formula, space group, case, theory, remark, result
β-Si3N4(0001) with 6.0 NH2 and 6.0 NH per nm², -, "reaction N-SiH2Cl* + N2H4 → N-SiH2(NHNH2)* + HCl (co-reactant's ligand exchange; following N-H* + SiH2Cl2 → N-SiH2Cl* + HCl; the grafted Si is bonded to one NH of the surface), 1.50 nm² cell", rev-vdW-DF2//r²SCAN+rVV10, r2SCAN+rVV10 missed its lab check on barriers; other bonds change too, "backward barrier from the adsorbed products 0.60 eV; ΔE‡_overall, largest rise from any state to a subsequent one, desorption step included 0.99 eV"
"hydroxylated α-cristobalite SiO2(101) (4.9 OH/nm², single silanols)", -, "etch step (*NH)(*O)2SiF + CH3F(g) → (*NH)(*O)SiF2 + *OCH3 (CH3F breaking the Si-O back bond; NH in place of one of the site's O neighbours), cell area 1.63 nm²", RPBE//r²SCAN+rVV10, not checked against measurements, adsorption energy E_ads before reaction (negative = exothermic) -0.06 eV; product energy relative to the separated reactants 1.77 eV; reaction energy ΔE at the best site identified (product minus isolated reactants) 1.20 eV
C, #227, "C primary knock-on atom (PKA), [-1 0.19 0] recoil in a 184-atom cell at 0 K, 4-fold C coordination, launched 47° from the vector to a bonded neighbour, initial line of flight passing 0.7 Å from the C atom 3.5 Å ahead", r²SCAN molecular dynamics, "not checked against measurements; run without spin, though a magnetic state lies lower", excess energy of the relaxed damaged cell over the undamaged cell following a recoil of 35.7 eV 18.77 eV
MoF5 surface species on tetragonal MoSi2(110) with Mo and Si in the outermost layer, -, -, rev-vdW-DF2, this method missed its lab check, "adsorption energy, with more negative values meaning stronger binding -3.50 eV; ΔEf (vs. Mo(s), HF(g), H2(g)) -4.12 eV"
Se-for-Ga substitution in a freestanding monolayer of GaSe, -, -, HSE06 hybrid DFT, not checked against measurements, "neutral formation energy referenced to solid Se and solid Ga 2.92 eV; ΔEf, neutral charge state, Ga-rich conditions 4.34 eV; ΔEf, neutral charge state, Se-rich conditions 1.50 eV"
Ce-doped monoclinic ZrO2 (P21/c) with 12.5% of the cations substituted and the dopants clustered on neighboring sites, -, "relaxed lattice, Zr28Ce4O64 simulation cell", DFT-LDA, -, "average clamped static dielectric constant 21.2; smallest principal component of the clamped static dielectric tensor 17.8; median principal value of the static relative permittivity tensor, constant strain 21.8; greatest principal value of the static relative permittivity tensor at zero strain change 24.0"
one F atom replacing one O atom in amorphous In-Ga-Zn oxide (In:Ga:Zn atomic ratio 3:1:1), -, "Fermi level at the conduction-band minimum, relative to ½F2 and ½O2", HSE06 hybrid DFT, "a learned potential made the glass; not checked against measurements; the sites that gave a value needn't be typical; some sites trap no further electrons; some of its traps are shallow in r2SCAN, and may ionise in a larger cell", standard deviation of the site-dependent formation energy for the charge state q = -1 0.65 eV
two-atom system of uncharged Zr and Pd in free space, -, "lowest-lying state found, classical elastic scattering, repulsive part of the interaction, vs. relative kinetic energy", scalar-relativistic MP2, not checked against measurements, cross section for momentum transfer at an energy of 100 eV 4.56 Å²; cross section for momentum transfer at an energy of 300 eV 3.03 Å²; cross section for momentum transfer at an energy of 1000 eV 1.77 Å²; cross section for momentum transfer at an energy of 3000 eV 0.943 Å²